crystal, space group, case, functional, calculated E_g [eV], experimental value
CaPd4In2, -, "(100) film, about 8 Å thick (on the ordered crystal's own axes), with Ga for the outermost In", HISS, 0.00, -
Al2O3 (alumina), "P2_1/c, monoclinic", "(0 1 0)-oriented surface, d_slab = 12.0 Å", GGA-PBEsol, 3.20, "bulk Al2O3 (sapphire, R-3c): band gap = 9.0 eV"
Sc2GaAlO6, "R-3, rhombohedral", -, HSE06, 6.60, -
SrIn2P2, R-3m, "(11-20) surface, 8.2 Å film", HSEsol, 0.98, -
MgCuP (10-10), "P-62m, hexagonal", d_slab = 10.9 Å, r²SCAN, 0.00, -
Ta2NbGe2 (1 0 0), "P4/mbm, tetragonal", d_slab = 10.2 Å, HSE06, 0.00, -
MgZn3SSe3 (11-20), "P3m1, trigonal", d_slab = 9.9 Å, HSE06, 3.25, -
Co2PtNi2, -, "slab model of the (001) surface, ~8 Å thick ({110} of the parent tetragonal lattice), outermost Co replaced by Pd", HSE06, 0.00, -
KHSeO3 (potassium hydrogen selenite), "P-1, triclinic", -, LDA, 4.09, -
Sr2CuO2ClBr, I4mm, "(100) surface, 3.9 Å film", HSE06, 0.00, -
BiSbTe3, "R3m, rhombohedral", "nanosheet, number of layers: 2", HSE03, 0.75, -
ZrPtSi, "P-62m, hexagonal", -, HSE06, 0.00, -
BaSbAs (11-20), "P3m1, trigonal", d_slab = 12.0 Å, LDA, 0.00, -
CdGeBr4, "C2/m, monoclinic", "nanosheet, number of layers: 2", HSE06, 3.51, -
B8P2As2Bi3Sb, Pm, -, M08-HX, 2.64, -
Mg2AuAg (1 1 0), "Fm-3m, cubic", d_slab = 4.6 Å, GGA-PBEsol, 0.00, -